Within PET-MAD-S 1.6 (machine-learned potential), HfZrNb₂Ga₂ (space group #129) is found to have a largest normal-mode wavenumber at the simulation cell's Brillouin-zone center of 237.8 1/cm and a ΔE vs. P4/mmm order of -0.401 meV per atom. NaCuIn2Se4 (space group Aem2) was studied in DFT (PBEsol), where its largest normal-mode wavenumber at the simulation cell's Brillouin-zone center equals 226.0 1/cm and its ΔE vs. I4̄2m order equals 26.19 meV per atom. Within PET-MAD-S 1.6 (machine-learned potential), Y₄BiTe₃ (space group #13) is found to have a largest normal-mode wavenumber at the simulation cell's Brillouin-zone center of 162.0 1/cm and a ΔE vs. I4/mmm order of -0.574 meV per atom. Within MACE-MPA-0 (machine-learned potential), SrLaVO₄ (space group #63) is found to have a largest normal-mode wavenumber at the simulation cell's Brillouin-zone center of 659.0 1/cm and a ΔE vs. I4mm order of 18.78 meV per atom. CsRb₂ReO₄ (space group #112) was studied in SevenNet-0 (machine-learned potential), where its largest normal-mode wavenumber at the simulation cell's Brillouin-zone center equals 736.4 1/cm and its ΔE vs. I4̄ order equals 3.874 meV per atom. Within SevenNet-l3i5 (machine-learned potential), SrCaCoMoO6 (space group P4/n) is found to have a largest normal-mode wavenumber at the simulation cell's Brillouin-zone center of 781.4 1/cm and a ΔE vs. I4̄ order of 1.264 meV per atom. Na₂MnSnTe₄ (space group #81) was studied in PET-OMat-S+D3(BJ) (machine-learned potential) (remark: doubtful: it relaxed to a cell whose proportions differ from the given one's by over 8%), where its largest normal-mode wavenumber at the simulation cell's Brillouin-zone center equals 230.0 1/cm. Within MACE-MPA-0 (machine-learned potential), LiGa₃ (space group #221) is found to have a largest normal-mode wavenumber at the simulation cell's Brillouin-zone center of 275.4 1/cm. Within SevenNet-l3i5 (machine-learned potential), MgFeO₂ (space group #47) (remark: doubtful) is found to have a largest normal-mode wavenumber at the simulation cell's Brillouin-zone center of 492.4 1/cm. Within MACE-MPA-0 (machine-learned potential), BaAg₂SiS₃Se (space group #35) is found to have a largest normal-mode wavenumber at the simulation cell's Brillouin-zone center of 488.0 1/cm and a ΔE vs. Cm order of 1.239 meV per atom. NpNi₂Sn₂ (space group #139) was studied in PET-OMat-S (machine-learned potential), where its largest normal-mode wavenumber at the simulation cell's Brillouin-zone center equals 233.2 1/cm. Within PET-OMAD-S+D3(BJ) (machine-learned potential), NaHSe (space group #99) is found to have a largest normal-mode wavenumber at the simulation cell's Brillouin-zone center of 2278 1/cm and a relative total energy (P4/nmm phase taken as zero) of 64.75 meV per atom. Within MACE-MPA-0 (machine-learned potential), Re3Pb (space group P4mm) is found to have a largest normal-mode wavenumber at the simulation cell's Brillouin-zone center of 146.4 1/cm. Within PET-OMat-S (machine-learned potential), Na₂CdSiSeS₃ (space group #35) is found to have a largest normal-mode wavenumber at the simulation cell's Brillouin-zone center of 506.0 1/cm and a ΔE vs. Cm order of 1.263 meV per atom. Within PET-OMat-S (machine-learned potential), In₂AlSe₄ (space group #112) is found to have a largest normal-mode wavenumber at the simulation cell's Brillouin-zone center of 343.5 1/cm and a ΔE vs. I4̄2m order of 31.08 meV per atom. Within PET-OMat-S (machine-learned potential), CeFe₂Ga₃ (space group #191) is found to have a largest normal-mode wavenumber at the simulation cell's Brillouin-zone center of 304.3 1/cm. Hf₂N₂O (space group #139) was studied in DFT (PBEsol), where its largest normal-mode wavenumber at the simulation cell's Brillouin-zone center equals 859.2 1/cm. Within MACE-MPA-0 (machine-learned potential), Hg₂MnPN₄ (space group #42) (remark: doubtful: it relaxed to a cell whose proportions differ from the given one's by over 8%) is found to have a largest normal-mode wavenumber at the simulation cell's Brillouin-zone center of 704.4 1/cm. CsRbOsO4 (space group I-4) (I-4 order with 78% unlike pairs) was studied in SevenNet-l3i5 (machine-learned potential), where its largest normal-mode wavenumber at the simulation cell's Brillouin-zone center equals 815.7 1/cm and its total energy minus that of the I4̄ configuration in which 100% of pairs are unlike equals 0.138 meV per atom. Cd₂Ga₂Sn₃ (space group #15) (P1̄ site ordering, fraction of unlike pairs = 75%) was studied in PET-OMAD-S (machine-learned potential), where its largest normal-mode wavenumber at the simulation cell's Brillouin-zone center equals 151.9 1/cm. Within PET-OMat-S (machine-learned potential), BaCdMnO4 (space group Fmm2) is found to have a largest normal-mode wavenumber at the simulation cell's Brillouin-zone center of 606.9 1/cm. Within MACE-MPA-0 (machine-learned potential), Rb₂CsNbO₄ (space group #39) is found to have a largest normal-mode wavenumber at the simulation cell's Brillouin-zone center of 750.7 1/cm and a ΔE vs. I4̄2m order of 12.68 meV per atom. CrInTe₄ (space group #10) was studied in MACE-MPA-0 (machine-learned potential), where its largest normal-mode wavenumber at the simulation cell's Brillouin-zone center equals 214.5 1/cm. Ta₂Ni₃PdAu₂ (space group #24) was studied in SevenNet-l3i5 (machine-learned potential), where its largest normal-mode wavenumber at the simulation cell's Brillouin-zone center equals 213.9 1/cm and its ΔE vs. C222 order equals -18.75 meV per atom. TaPt₆Pb (space group #38) was studied in EAM (force field) (remark: doubtful: it relaxed to a cell whose proportions differ from the given one's by over 8%), where its largest normal-mode wavenumber at the simulation cell's Brillouin-zone center equals 169.8 1/cm and its ΔE vs. P4/mmm order equals -25.38 meV per atom. Within SevenNet-0 (machine-learned potential), Hf3ZrFe4 (space group I4/mmm) (I4/mmm order with 50% unlike pairs) is found to have a largest normal-mode wavenumber at the simulation cell's Brillouin-zone center of 198.3 1/cm and a ΔE vs. P4/mmm order of -1.209 meV per atom. BaSrHfS₄ (space group #63) was studied in SevenNet-0 (machine-learned potential), where its largest normal-mode wavenumber at the simulation cell's Brillouin-zone center equals 438.6 1/cm and its ΔE vs. I4mm order equals 0.338 meV per atom. CsTlRuBr6 (space group P4/nmm) was studied in PET-OMat-S (machine-learned potential), where its largest normal-mode wavenumber at the simulation cell's Brillouin-zone center equals 228.7 1/cm and its ΔE vs. F4̄3m order equals -5.085 meV per atom. NiAs-type VS was studied in SevenNet-0 (machine-learned potential), where its largest normal-mode wavenumber at the simulation cell's Brillouin-zone center equals 373.1 1/cm. Within MACE-MPA-0 (machine-learned potential), BaGa₂GeO₆ (space group #146) (R3 site ordering, fraction of unlike pairs = 33%) is found to have a largest normal-mode wavenumber at the simulation cell's Brillouin-zone center of 628.5 1/cm and a total energy minus that of the R3̄ configuration in which 67% of pairs are unlike of 66.29 meV per atom. Within MACE-MPA-0 (machine-learned potential), HfPdAgAl (space group #111) is found to have a largest normal-mode wavenumber at the simulation cell's Brillouin-zone center of 242.6 1/cm and a ΔE vs. F4̄3m order of 5.254 meV per atom. Within DFT (PBEsol), Cu₉In₂Ge (space group #139) (I4/mmm site ordering, fraction of unlike pairs = 67%) is found to have a largest normal-mode wavenumber at the simulation cell's Brillouin-zone center of 243.3 1/cm.